DFT results

## bare wurtzite ZnO(10-10), etch step *ZnCl + HCl(g) → *ZnCl-Cl + H (on 1 O), where Cl is shared with Zn (HCl splitting its H-Cl bond; once the site has reacted with 1 HCl), 1.34 nm² cell
r2SCAN+rVV10 results
remark: not checked against measurements; no saddle was found
ΔE‡ relative to the initial state of the path: 0.00 eV

## CH3 adsorbed on Co/Si-terminated CoSi(100) precovered with 6.8 N per nm², 1.17 nm² cell
rev-vdW-DF2 results
remark: the surface itself rearranges; the layer rearranges into a higher form than its reference, and a lower one may exist; the layer has a lower arrangement that the search missed; may include a further rebuilding of the surface
sum of net atomic Bader charges over the adsorbate: -0.62 e
work function change upon adsorption, ΔΦ: -0.53 eV
highest harmonic vibrational frequency of the adsorbate: 3041 cm-1

## rearranged form of amorphous Al2O3 with F, one impact of a neutral 25 eV Ar atom, incident along the normal, on a line that passes 1.32 Å from F 0.7 Å above the top and 1.45 Å from Al 0.5 Å below the top, slab at 0 K
r2SCAN molecular dynamics results
remark: one trajectory, not a mean; a learned potential made the glass
largest kinetic energy acquired by a recoiling F atom of the target: 5.62 eV

## iridium (Ir) (Fm-3m, no. 225), (110) surface plane, without surface reconstruction
r2SCAN+rVV10 on rescaled PBEsol geometries results
remark: not checked against measurements
vacuum work function: 5.0 eV
experiment: Ir (fcc, Fm-3m): work function = 5.42 eV (single crystal, (110) face, field emission retarding potential)

## interstitial F at the Σ3 (111)[1-10] symmetric tilt grain boundary in IrAl with the CsCl structure, solute coverage of one atom per 0.62 nm²
r²SCAN results
remark: not checked against measurements; the fracture surfaces are metastable; the host has moments that may be an artifact
change in ideal work of separation per segregant atom, Rice-Wang thermodynamic model, segregant at its most favourable site on either fracture surface (negative if embrittling): -2.07 eV
ΔW_sep per unit area with the solute on its preferred fracture surface, at the most stable site: -0.53 J/m^2

## bare Nb(110) substrate, ordered monolayer of the carboxylic acid C5H10O2 (R-COOH → RCOO* + ½ H2, R = butyl), 5.21 molecules/nm², 2 per cell
optB88-vdW on rev-vdW-DF2 geometries results
remark: not checked against measurements; noisy by about 0.05 eV
φ (uncoated substrate): 4.70 eV

## polar orthorhombic (Pca21) HfO2 with La on 6.25% of the cation sites and compensating vacancies on 1.56% of the O sites, (001) film at 0% biaxial strain, one quasi-random Hf30La2O63 cell
r²SCAN results
remark: not checked against measurements
mean static dielectric constant at fixed strain: 22.7
clamped out-of-plane dielectric constant of the film (static): 23.8
ε∞ (mean): 4.68
ε11^S (static, a = long axis): 20.4
ε22(0), electronic plus ionic, at fixed strain: 24.1
static relative permittivity εr along the polar c-axis at constant strain: 23.8

## interstitial Mo impurity in hydrogenated silicon carbonitride dielectric (amorphous SiCN:H, [H] = 21 at.%), +4 charge state, Fermi level at the middle of the gap, averaged over supercells using the most stable site in each
r²SCAN results
remark: not checked against measurements; the glass is a bond-switching model; the guest binds to a flaw of the glass in some cells; the glass settled further in some cells
E_sol (ref. bulk Mo): 7.10 eV
solution energy relative to an isolated Mo atom: 1.48 eV

## reaction of adsorbed H2O with adsorbed I to form adsorbed HI and adsorbed OH on the Al-terminated (10-11) facet of Ni2Al3
harmonic transition-state theory on rev-vdW-DF2 results
remark: this method missed its lab check on barriers; a lower minimum lies just before the saddle
log10 of the forward rate coefficient in s⁻¹ per surface site at 200 °C, for unit coverages of the reactants: 5.2
log10 of the forward rate coefficient in s⁻¹ per surface site at 300 °C, for unit coverages of the reactants: 6.5
log10 of the forward rate coefficient in s⁻¹ per surface site at 400 °C, for unit coverages of the reactants: 7.4

## β-trisilicon tetranitride (P6_3/m, no. 176), complex of a Si-on-N antisite defect and Si-site Al, 3-fold Si-coordinated N site, mean distance 1.74 Å, total magnetic moment 1 μB for q = -1 and 0 μB for q = -2
HSE06 results
remark: one charge is never the lowest (negative U); the pair isn't bound at some charges
(2−/−) charge transition level above the VBM: 3.45 eV
(2−/−) charge transition level below the CBM: 2.32 eV

## ScAl7N8 (Cm), Pt on Al's site, an ordered alloy, on the 2a site with 4 N neighbours at a mean 1.91 Å
DD-RSH-CAM results
remark: spin-orbit coupling matters here, and is left out; less sure for a partly filled d or f shell
(+/2+) charge transition level above the VBM: 1.24 eV
(+/2+) charge transition level below the CBM: 4.77 eV
(0/+) charge transition level above the VBM: 2.17 eV
(0/+) charge transition level below the CBM: 3.84 eV
(−/0) charge transition level above the VBM: 3.09 eV
(−/0) charge transition level below the CBM: 2.92 eV

## SiO2(101) (α-cristobalite, 4.9 single silanols/nm²), band of the bend of OH bonded to Hf and Si (one mode per cell) at the reacting site before the step O-HfCl3* + MeOH → O-HfCl2(OMe)* + HCl (earlier: HfCl4 binds at O-H and loses Cl as HCl), cell covering 1.6 square nanometres
rev-vdW-DF2 results
remark: not checked against measurements
IR intensity per cell with the field normal to the surface: 83 km/mol

## zinc-blende GaSb (F-43m), Sr on Ga's site
HSE06 results
remark: an unsure finite-size correction; spin-orbit coupling matters here, and is left out; a charge may not be stable; not checked against measurements
(−/0) charge transition level above the VBM: 0.13 eV
(−/0) charge transition level below the CBM: 0.75 eV

## gas-phase protolysis MoH2(EtCp)2 + HCOOH → MoH2(EtCp)(HCOO) + EtCpH, EtCpH: 1-ethylcyclopentadiene
ωB97X-D3(BJ) results
activation entropy ΔS‡ at 298 K and 1 bar for the singlet pathway from isolated reactants: -178.8 J/(mol K)
ZPE(TS) − ΣZPE(isolated reactants) for the singlet path: 1.1 kJ mol⁻¹

## second intermediate in the aqueous cleavage of the Si-O bond of Si(OH)3-OGe(OH)3 (a cluster model of SiGe's oxide) by HF with H3PO4, 3 further explicit waters, etchant at 1 mol/L, its parts already together, associative path; at this point: adduct
ωB97M-V/SMD//B3LYP-D4 results
WBI(Si–O_leaving): 0.38
IAO partial charge of the central Si: 1.94 e
IAO partial charge of the leaving oxygen atom: -0.81 e
Si–F Wiberg index for the newly created bond: 0.54

## the fourth transition state in the aqueous cleavage of the Si-O bond of Si(OH)3-OSi(CH3)3 (a cluster model of a silylated oxide or low-k film) by HF with H3O⁺, 3 further explicit waters, etchant at 1 mol/L, its parts already together, associative path; at this point: Si-O breaks
B3LYP-D4/C-PCM results
internuclear distance of the scissile Si–O bond to the leaving group: 2.490 angstrom
imaginary frequency magnitude: 91 cm-1